Simulation summary

* zinc-blende GaAs, pair made of Ga on the As site and Li at an interstitial site, in its lowest form at each charge: HSE06 hybrid DFT (remark: the spin is unsure) change in defect formation energy at -1.5% volumetric strain under hydrostatic deformation, charge state +1, Fermi level at the VBM 106 meV, change in defect formation energy at +1.5% volumetric strain under hydrostatic deformation, charge state +1, Fermi level at the VBM -108 meV, change in defect formation energy at +2% biaxial strain in the (001) plane, most favorable orientation, charge state +1, Fermi level at the VBM -81 meV, ΔE_form (-1% strain, uniaxial stress ∥ [110], q = +1, EF at VBM, most stable orientation) 44 meV, ΔE_form (+1% strain, uniaxial stress ∥ [110], q = +1, EF at VBM, most stable orientation) -34 meV
* 4H-SiC, Re on the Si site, in its lowest form at each charge: HSE06 hybrid DFT (remark: not checked against measurements) change in defect formation energy at -1.5% volumetric strain under hydrostatic deformation, charge state +1, Fermi level at the VBM 132 meV, change in defect formation energy at +1.5% volumetric strain under hydrostatic deformation, charge state +1, Fermi level at the VBM -127 meV, formation energy at -2% (001) biaxial strain relative to the unstrained crystal, charge state +1, Fermi level at the valence band maximum 441 meV, formation energy at +2% (001) biaxial strain relative to the unstrained crystal, charge state +1, Fermi level at the valence band maximum -269 meV, ΔE_form (-1% strain, uniaxial stress ∥ [100], q = +1, EF at VBM, most stable orientation) 137 meV, ΔE_form (+1% strain, uniaxial stress ∥ [100], q = +1, EF at VBM, most stable orientation) -38 meV
* w-AlN, pair made of Ca on the Al site and Mg on the Al site, in its lowest form at each charge: HSE06 hybrid DFT (remark: the spin is unsure; not checked against measurements) formation energy change ΔE_form of the defect in charge state 0 for a -1.5% hydrostatic change in cell volume 336 meV, formation energy change ΔE_form of the defect in charge state 0 for a +1.5% hydrostatic change in cell volume -333 meV, ΔE_form (-2% biaxial strain, (001) plane, q = 0) 723 meV, ΔE_form (+2% biaxial strain, (001) plane, q = 0) -814 meV, formation energy at -1% strain under [100] uniaxial stress relative to the unstrained crystal, charge state 0, energetically most favourable orientation 128 meV, formation energy at +1% strain under [100] uniaxial stress relative to the unstrained crystal, charge state 0, energetically most favourable orientation -147 meV
* cubic BN, Mg on the B site, in its lowest form at each charge: HSE06 hybrid DFT (remark: a charge isn't stable at this strain; not checked against measurements) change in defect formation energy at -1.5% volumetric strain under hydrostatic deformation, charge state +1, Fermi level at the VBM 379 meV, change in defect formation energy at +1.5% volumetric strain under hydrostatic deformation, charge state +1, Fermi level at the VBM -372 meV, change in defect formation energy at -2% biaxial strain in the (001) plane, most favorable orientation, charge state +1, Fermi level at the VBM 796 meV, change in defect formation energy at +2% biaxial strain in the (001) plane, most favorable orientation, charge state +1, Fermi level at the VBM -680 meV, ΔE_form (-1% strain, uniaxial stress ∥ [110], q = +1, EF at VBM, most stable orientation) 230 meV, ΔE_form (+1% strain, uniaxial stress ∥ [110], q = +1, EF at VBM, most stable orientation) -188 meV
* CuAu-I ordered InGaAs2 [P-4m2, no. 115], pair made of S on the As site and the Ga vacancy, an ordered alloy, in its lowest form at each charge: HSE06 hybrid DFT (remark: not checked against measurements) formation energy change ΔE_form of the defect in charge state 0 for a -1.5% hydrostatic change in cell volume -62 meV, formation energy change ΔE_form of the defect in charge state 0 for a +1.5% hydrostatic change in cell volume 26 meV, ΔE_form (+2% biaxial strain, (001) plane, q = 0) -86 meV, strain-induced shift in formation energy for the lowest-energy defect orientation, uniaxial stress along tetragonal [100], -1% strain, q = 0 -26 meV, strain-induced shift in formation energy for the lowest-energy defect orientation, uniaxial stress along tetragonal [100], +1% strain, q = 0 -36 meV
* HfO2 [Pca21], Sc on Hf's site next to Ta on Hf's site, in its lowest form at each charge: HSE06 hybrid DFT (remark: the supercell may bias an open shell's anisotropy; not checked against measurements) change in defect formation energy at -1.5% volumetric strain under hydrostatic deformation, charge state -1, Fermi level at the VBM -9 meV, change in defect formation energy at +1.5% volumetric strain under hydrostatic deformation, charge state -1, Fermi level at the VBM 8 meV, formation energy at -2% (001) biaxial strain relative to the unstrained crystal, charge state -1, Fermi level at the valence band maximum -104 meV, formation energy at +2% (001) biaxial strain relative to the unstrained crystal, charge state -1, Fermi level at the valence band maximum 28 meV, change in defect formation energy at -1% strain under uniaxial stress along [100], charge state -1, Fermi level at the VBM -43 meV, change in defect formation energy at +1% strain under uniaxial stress along [100], charge state -1, Fermi level at the VBM 37 meV
* HfSiO4 [I4_1/amd, no. 141], pair made of P on the Si site and Si on the Hf site, in its lowest form at each charge: HSE06 hybrid DFT (remark: the supercell may bias an open shell's anisotropy; not checked against measurements) formation energy change ΔE_form of the defect in charge state 0 for a -1.5% hydrostatic change in cell volume -51 meV, formation energy change ΔE_form of the defect in charge state 0 for a +1.5% hydrostatic change in cell volume 3 meV, ΔE_form (+2% biaxial strain, (001) plane, q = 0) -73 meV, formation energy at -1% strain under [100] uniaxial stress relative to the unstrained crystal, charge state 0, energetically most favourable orientation -91 meV, formation energy at +1% strain under [100] uniaxial stress relative to the unstrained crystal, charge state 0, energetically most favourable orientation -43 meV
* C [Fd-3m, no. 227], pair made of a Be substitutional and an O substitutional, in its lowest form at each charge: HSE06 hybrid DFT change in defect formation energy at -1.5% volumetric strain under hydrostatic deformation, charge state -1, Fermi level at the VBM 242 meV, change in defect formation energy at +1.5% volumetric strain under hydrostatic deformation, charge state -1, Fermi level at the VBM -243 meV, change in defect formation energy at -2% biaxial strain in the (001) plane, most favorable orientation, charge state -1, Fermi level at the VBM 255 meV, change in defect formation energy at +2% biaxial strain in the (001) plane, most favorable orientation, charge state -1, Fermi level at the VBM -922 meV, ΔE_form (-1% strain, uniaxial stress ∥ [110], q = -1, EF at VBM, most stable orientation) 9 meV, ΔE_form (+1% strain, uniaxial stress ∥ [110], q = -1, EF at VBM, most stable orientation) -319 meV
* zinc-blende InP [F-43m, no. 216], pair made of C on the P site and C on the P site, in its lowest form at each charge: HSE06 hybrid DFT change in defect formation energy at -1.5% volumetric strain under hydrostatic deformation, charge state +2, Fermi level at the VBM -33 meV, change in defect formation energy at +1.5% volumetric strain under hydrostatic deformation, charge state +2, Fermi level at the VBM 15 meV, change in defect formation energy at -2% biaxial strain in the (001) plane, most favorable orientation, charge state +2, Fermi level at the VBM 44 meV, change in defect formation energy at +2% biaxial strain in the (001) plane, most favorable orientation, charge state +2, Fermi level at the VBM 217 meV, ΔE_form (-1% strain, uniaxial stress ∥ [110], q = +2, EF at VBM, most stable orientation) 75 meV, ΔE_form (+1% strain, uniaxial stress ∥ [110], q = +2, EF at VBM, most stable orientation) 49 meV
* rhombohedral perovskite LaAlO3, pair made of Si on the Al site and H at an interstitial site, in its lowest form at each charge: HSE06 hybrid DFT (remark: rough, as the host's stress is far from linear; not checked against measurements) formation energy change ΔE_form of the defect in charge state 0 for a -1.5% hydrostatic change in cell volume 66 meV, formation energy change ΔE_form of the defect in charge state 0 for a +1.5% hydrostatic change in cell volume -75 meV, ΔE_form (+2% biaxial strain, (001) plane, q = 0) -274 meV, formation energy at -1% strain under [100] uniaxial stress relative to the unstrained crystal, charge state 0, energetically most favourable orientation -77 meV
* wurtzite GaN, pair made of Cd on the Ga site and F at an interstitial site, in its lowest form at each charge: HSE06 hybrid DFT (remark: the spin is unsure; not checked against measurements) formation energy change ΔE_form of the defect in charge state 0 for a -1.5% hydrostatic change in cell volume 364 meV, formation energy change ΔE_form of the defect in charge state 0 for a +1.5% hydrostatic change in cell volume -354 meV, ΔE_form (-2% biaxial strain, (001) plane, q = 0) 493 meV, ΔE_form (+2% biaxial strain, (001) plane, q = 0) -529 meV, formation energy at -1% strain under [100] uniaxial stress relative to the unstrained crystal, charge state 0, energetically most favourable orientation 74 meV, formation energy at +1% strain under [100] uniaxial stress relative to the unstrained crystal, charge state 0, energetically most favourable orientation -96 meV
* α-CaF2, pair made of Na on the Ca site and Na on the Ca site, in its lowest form at each charge: HSE06 hybrid DFT (remark: the spin is unsure; the supercell may bias an open shell's anisotropy; not checked against measurements) formation energy change ΔE_form of the defect in charge state 0 for a -1.5% hydrostatic change in cell volume 42 meV, formation energy change ΔE_form of the defect in charge state 0 for a +1.5% hydrostatic change in cell volume -52 meV, formation energy relative to the unstrained crystal at -2% biaxial strain in the (001) plane, most stable orientation, defect charge 0 -36 meV, formation energy relative to the unstrained crystal at +2% biaxial strain in the (001) plane, most stable orientation, defect charge 0 -261 meV, formation energy at -1% strain under [110] uniaxial stress relative to the unstrained crystal, charge state 0, energetically most favourable orientation -2 meV, formation energy at +1% strain under [110] uniaxial stress relative to the unstrained crystal, charge state 0, energetically most favourable orientation -41 meV
* sinoite (Si2N2O), vanadium on the Si site, in its lowest form at each charge: HSE06 hybrid DFT (remark: the supercell may bias an open shell's anisotropy; not checked against measurements) formation energy change ΔE_form of the defect in charge state 0 for a -1.5% hydrostatic change in cell volume 83 meV, formation energy change ΔE_form of the defect in charge state 0 for a +1.5% hydrostatic change in cell volume -94 meV, ΔE_form (-2% biaxial strain, (001) plane, q = 0) 181 meV, ΔE_form (+2% biaxial strain, (001) plane, q = 0) -288 meV, formation energy change ΔE_form of the defect in charge state 0 (uniaxial stress ∥ [100], -1% strain) 65 meV, formation energy change ΔE_form of the defect in charge state 0 (uniaxial stress ∥ [100], +1% strain) -71 meV
* diamond cubic Si [Fd-3m], Ga on Si's site next to Te on Si's site, in its lowest form at each charge: HSE06 hybrid DFT formation energy change ΔE_form of the defect in charge state 0 for a -1.5% hydrostatic change in cell volume 132 meV, formation energy change ΔE_form of the defect in charge state 0 for a +1.5% hydrostatic change in cell volume -131 meV, formation energy at -1% strain under [110] uniaxial stress relative to the unstrained crystal, charge state 0, energetically most favourable orientation 32 meV, formation energy at +1% strain under [110] uniaxial stress relative to the unstrained crystal, charge state 0, energetically most favourable orientation -84 meV
* wurtzite ZnO [P63mc], Cu on Zn's site next to N on O's site, in its lowest form at each charge: HSE06 hybrid DFT (remark: not checked against measurements) change in defect formation energy at -1.5% volumetric strain under hydrostatic deformation, charge state -1, Fermi level at the VBM 4 meV, change in defect formation energy at +1.5% volumetric strain under hydrostatic deformation, charge state -1, Fermi level at the VBM -7 meV, formation energy at -2% (001) biaxial strain relative to the unstrained crystal, charge state -1, Fermi level at the valence band maximum 38 meV, formation energy at +2% (001) biaxial strain relative to the unstrained crystal, charge state -1, Fermi level at the valence band maximum -44 meV, ΔE_form (-1% strain, uniaxial stress ∥ [100], q = -1, EF at VBM, most stable orientation) -12 meV, ΔE_form (+1% strain, uniaxial stress ∥ [100], q = -1, EF at VBM, most stable orientation) -23 meV
* HfZrO4 [Pc, no. 7], pair made of La on the Zr site and W on the Hf site, an ordered alloy, in its lowest form at each charge: HSE06 hybrid DFT (remark: the supercell may bias an open shell's anisotropy; not checked against measurements) change in defect formation energy at -1.5% volumetric strain under hydrostatic deformation, charge state -1, Fermi level at the VBM 235 meV, change in defect formation energy at +1.5% volumetric strain under hydrostatic deformation, charge state -1, Fermi level at the VBM -219 meV, formation energy at -2% (001) biaxial strain relative to the unstrained crystal, charge state -1, Fermi level at the valence band maximum 377 meV, formation energy at +2% (001) biaxial strain relative to the unstrained crystal, charge state -1, Fermi level at the valence band maximum -352 meV, change in defect formation energy at -1% strain under uniaxial stress along [100], charge state -1, Fermi level at the VBM 28 meV, change in defect formation energy at +1% strain under uniaxial stress along [100], charge state -1, Fermi level at the VBM -28 meV
* theta-Al2O3, pair made of Ga on the Al site and the O vacancy, in its lowest form at each charge: HSE06 hybrid DFT (remark: not checked against measurements) change in defect formation energy at -1.5% volumetric strain under hydrostatic deformation, charge state -2, Fermi level at the VBM 178 meV, change in defect formation energy at +1.5% volumetric strain under hydrostatic deformation, charge state -2, Fermi level at the VBM -186 meV, formation energy at -2% (001) biaxial strain relative to the unstrained crystal, charge state -2, Fermi level at the valence band maximum 201 meV, formation energy at +2% (001) biaxial strain relative to the unstrained crystal, charge state -2, Fermi level at the valence band maximum -321 meV, change in defect formation energy at -1% strain under uniaxial stress along [100], charge state -2, Fermi level at the VBM 30 meV, change in defect formation energy at +1% strain under uniaxial stress along [100], charge state -2, Fermi level at the VBM -40 meV
* cubic Sc2O3 [Ia-3, no. 206], pair made of Mg on the Sc site and the Sc vacancy, in its lowest form at each charge: HSE06 hybrid DFT (remark: the supercell may bias an open shell's anisotropy; not checked against measurements) change in defect formation energy at -1.5% volumetric strain under hydrostatic deformation, charge state -1, Fermi level at the VBM 32 meV, change in defect formation energy at +1.5% volumetric strain under hydrostatic deformation, charge state -1, Fermi level at the VBM -53 meV, change in defect formation energy at -2% biaxial strain in the (001) plane, most favorable orientation, charge state -1, Fermi level at the VBM -193 meV, change in defect formation energy at +2% biaxial strain in the (001) plane, most favorable orientation, charge state -1, Fermi level at the VBM -324 meV, ΔE_form (-1% strain, uniaxial stress ∥ [110], q = -1, EF at VBM, most stable orientation) -110 meV, ΔE_form (+1% strain, uniaxial stress ∥ [110], q = -1, EF at VBM, most stable orientation) -89 meV
* zinc-blende GaP, Ni on the Ga site, in its lowest form at each charge: HSE06 hybrid DFT (remark: not checked against measurements) change in defect formation energy at -1.5% volumetric strain under hydrostatic deformation, charge state -2, Fermi level at the VBM -46 meV, change in defect formation energy at +1.5% volumetric strain under hydrostatic deformation, charge state -2, Fermi level at the VBM 41 meV, change in defect formation energy at -2% biaxial strain in the (001) plane, most favorable orientation, charge state -2, Fermi level at the VBM -253 meV, change in defect formation energy at +2% biaxial strain in the (001) plane, most favorable orientation, charge state -2, Fermi level at the VBM -259 meV, ΔE_form (-1% strain, uniaxial stress ∥ [110], q = -2, EF at VBM, most stable orientation) -152 meV, ΔE_form (+1% strain, uniaxial stress ∥ [110], q = -2, EF at VBM, most stable orientation) -64 meV
* C-type Y2O3, Co on the Y site, in its lowest form at each charge: HSE06 hybrid DFT (remark: the supercell may bias an open shell's anisotropy; not checked against measurements) change in defect formation energy at -1.5% volumetric strain under hydrostatic deformation, charge state -1, Fermi level at the VBM -80 meV, change in defect formation energy at +1.5% volumetric strain under hydrostatic deformation, charge state -1, Fermi level at the VBM 72 meV, change in defect formation energy at -2% biaxial strain in the (001) plane, most favorable orientation, charge state -1, Fermi level at the VBM -164 meV, change in defect formation energy at +2% biaxial strain in the (001) plane, most favorable orientation, charge state -1, Fermi level at the VBM 16 meV, ΔE_form (-1% strain, uniaxial stress ∥ [110], q = -1, EF at VBM, most stable orientation) -46 meV, ΔE_form (+1% strain, uniaxial stress ∥ [110], q = -1, EF at VBM, most stable orientation) -6 meV
* diamond-cubic Ge [Fd-3m, no. 227], pair made of an As substitutional and a Sb substitutional, in its lowest form at each charge: HSE06 hybrid DFT (remark: the pair may not be bound) change in defect formation energy at -1.5% volumetric strain under hydrostatic deformation, charge state +2, Fermi level at the VBM 108 meV, change in defect formation energy at +1.5% volumetric strain under hydrostatic deformation, charge state +2, Fermi level at the VBM -104 meV, change in defect formation energy at -2% biaxial strain in the (001) plane, most favorable orientation, charge state +2, Fermi level at the VBM 386 meV, change in defect formation energy at +2% biaxial strain in the (001) plane, most favorable orientation, charge state +2, Fermi level at the VBM 170 meV, ΔE_form (-1% strain, uniaxial stress ∥ [110], q = +2, EF at VBM, most stable orientation) 180 meV, ΔE_form (+1% strain, uniaxial stress ∥ [110], q = +2, EF at VBM, most stable orientation) 40 meV
* zinc-blende GaSb [F-43m, no. 216], pair made of Ga on the Sb site and the Sb vacancy, in its lowest form at each charge: HSE06 hybrid DFT (remark: not checked against measurements) change in defect formation energy at -1.5% volumetric strain under hydrostatic deformation, charge state -1, Fermi level at the VBM -121 meV, change in defect formation energy at +1.5% volumetric strain under hydrostatic deformation, charge state -1, Fermi level at the VBM 96 meV, change in defect formation energy at -2% biaxial strain in the (001) plane, most favorable orientation, charge state -1, Fermi level at the VBM -432 meV, change in defect formation energy at +2% biaxial strain in the (001) plane, most favorable orientation, charge state -1, Fermi level at the VBM -106 meV, ΔE_form (-1% strain, uniaxial stress ∥ [110], q = -1, EF at VBM, most stable orientation) -199 meV, ΔE_form (+1% strain, uniaxial stress ∥ [110], q = -1, EF at VBM, most stable orientation) -36 meV
* m-ZrO2, pair made of C on the O site and Ti on the Zr site, in its lowest form at each charge: HSE06 hybrid DFT (remark: not checked against measurements) change in defect formation energy at -1.5% volumetric strain under hydrostatic deformation, charge state +2, Fermi level at the VBM -57 meV, change in defect formation energy at +1.5% volumetric strain under hydrostatic deformation, charge state +2, Fermi level at the VBM 29 meV, formation energy at -2% (001) biaxial strain relative to the unstrained crystal, charge state +2, Fermi level at the valence band maximum -262 meV, formation energy at +2% (001) biaxial strain relative to the unstrained crystal, charge state +2, Fermi level at the valence band maximum 51 meV, change in defect formation energy at -1% strain under uniaxial stress along [100], charge state +2, Fermi level at the VBM -13 meV, change in defect formation energy at +1% strain under uniaxial stress along [100], charge state +2, Fermi level at the VBM 8 meV
* zircon-type ZrSiO4, pair made of N on the O site and P on the Si site, in its lowest form at each charge: HSE06 hybrid DFT (remark: the supercell may bias an open shell's anisotropy; not checked against measurements) change in defect formation energy at -1.5% volumetric strain under hydrostatic deformation, charge state +1, Fermi level at the VBM 12 meV, change in defect formation energy at +1.5% volumetric strain under hydrostatic deformation, charge state +1, Fermi level at the VBM -12 meV, formation energy at -2% (001) biaxial strain relative to the unstrained crystal, charge state +1, Fermi level at the valence band maximum 76 meV, formation energy at +2% (001) biaxial strain relative to the unstrained crystal, charge state +1, Fermi level at the valence band maximum -72 meV, ΔE_form (-1% strain, uniaxial stress ∥ [100], q = +1, EF at VBM, most stable orientation) 4 meV, ΔE_form (+1% strain, uniaxial stress ∥ [100], q = +1, EF at VBM, most stable orientation) -32 meV